Simulation summary

With optPBE-vdW, we obtain for Zr substituting for La in Na2LaBiTe4 (P2/m) (1 in 4) (remark: doubtful: the moment doesn't fit the electron count, so bands are partly filled on this k-mesh) a M_tot per cell of 0.787 Bohr magnetons and a largest single-site spin moment (m_max) of 0.432 Bohr magnetons. Calculations on an Au(Mg) center in chalcopyrite magnesium silicon arsenide (1 in 16) with r²SCAN yield a M_tot per cell of 0.998 Bohr magnetons and a largest single-site spin moment (m_max) of 0.157 Bohr magnetons. Calculations on a Ce(La) center in lanthanum niobate (#88) (10% Ce) with GGA-PBEsol yield a M_tot per cell of 1 Bohr magnetons and a largest single-site spin moment (m_max) of 0.893 Bohr magnetons. With GGA-PBEsol, we obtain for Ni substituting for Cu in YScCu2O4 (P-3m1) (1 in 8) a M_tot per cell of 1 Bohr magnetons and a largest single-site spin moment (m_max) of 0.846 Bohr magnetons. With r²SCAN, we obtain for Sr substituting for Ca (6-fold site) in Ca2LaRuO6 (Pc) (1 in 8) (remark: not the ground state) a M_tot per cell of 12 Bohr magnetons and a largest single-site spin moment (m_max) of 1.809 Bohr magnetons. With GGA-PBEsol, we obtain for a neutral v(K) center in Rb2KNbO4 (#121) (40-atom cell) a M_tot per cell of 1 Bohr magnetons and a largest single-site spin moment (m_max) of 0.074 Bohr magnetons. With AM05, we obtain for Li3Ta3O8N (P1) (far pair) a M_tot per cell of 2 Bohr magnetons and a largest single-site spin moment (m_max) of 1.060 Bohr magnetons. Calculations on a Cr(Si) center in MgCu2SiS4 (#31) (1 in 4) with mBJ yield a M_tot per cell of 2 Bohr magnetons and a largest single-site spin moment (m_max) of 1.727 Bohr magnetons. Calculations on a F(O) center in La4MnOS6 (#186) (1 in 4) with GGA-PBEsol (remark: not the ground state) yield a M_tot per cell of 19 Bohr magnetons and a largest single-site spin moment (m_max) of 4.067 Bohr magnetons. With vdW-DF2, we obtain for a neutral v(N) center in MgLaNO (#26) (32-atom cell) a M_tot per cell of 0.999 Bohr magnetons and a largest single-site spin moment (m_max) of 0.067 Bohr magnetons. Calculations on a neutral v(F) center in LiTl2GaF6 (#164) (30-atom cell) with r²SCAN+rVV10 yield a M_tot per cell of 1 Bohr magnetons and a largest single-site spin moment (m_max) of 0.139 Bohr magnetons. Calculations on Ru substituting for Fe in K3NaFe2O8 (P-3m1) (1 in 6) with GGA-PBEsol yield a M_tot per cell of 12 Bohr magnetons and a largest single-site spin moment (m_max) of 1.240 Bohr magnetons.